cesium silver niobium selenide Cs2AgNbSe4 (Fddd) by r²SCAN+rVV10 -> bulk modulus 18 GPa
Ti6Nb2Pd (P-1) by r²SCAN -> magnetic moment 0.0 μB/atom
strontium platinum germanide Sr4Pt3Ge (Pmm2) by r²SCAN -> resistivity times mean free path along worst axis 109 ×10⁻¹⁶ Ω m²
lithium lead ruthenium chloride Li2PbRuCl8 (P-1) by r²SCAN+rVV10 -> energy above hull 59 meV/atom, cohesive energy 3.31 eV/atom, density 3.54 g/cm³, formation energy with spin-orbit coupling -1.325 eV/atom
calcium lanthanum aluminum oxide CaLaAl3O7 (Cmm2) by r²SCAN -> nearest neighbours (Al–O) 1.73 Å, nearest neighbours (Ca–O) 2.42 Å, nearest neighbours (La–O) 2.43 Å
La2HfCo intermetallic (Pnma) by r²SCAN -> resistivity times mean free path along worst axis 31.1 ×10⁻¹⁶ Ω m²
NiMn5S8 (F-43m) by r²SCAN -> states at the Fermi level per eV per atom of its element (Ni 3d) 0.52, states at the Fermi level per eV per atom of its element (Mn 3d) 0.29, states at the Fermi level per eV per atom of its element (S 3p) 0.25
NaTl2CuF8 (P-1) by r²SCAN+U -> electrons per atom (filled shells, Tl 6s) 0.9, band centre from the Fermi level (filled shells, Tl 6s) -5.92 eV, electrons per atom (filled shells, Tl 6p) 0.5, band centre from the Fermi level (filled shells, Tl 6p) -5.68 eV, electrons per atom (filled shells, Cu 3d) 9.1, band centre from the Fermi level (filled shells, Cu 3d) -5.07 eV
Ru2P (Pnma) by r²SCAN -> mean Bader charge (Ru) 0.08 e, mean Bader charge (P) -0.16 e
CaAuGaAl2 intermetallic (I4mm) by r²SCAN -> resistivity times mean free path along worst axis 15.1 ×10⁻¹⁶ Ω m²
C2H6O6Zn (P21/c) by r²SCAN+rVV10 -> nearest neighbours (H–O) 0.98 Å, nearest neighbours (H–C) 1.10 Å, nearest neighbours (C–O) 1.25 Å, nearest neighbours (Zn–O) 2.04 Å
Sc3Ag2In3 intermetallic (P-62m) by r²SCAN -> interband ε2 (3 eV) 13, interband ε2 (5 eV) 7.2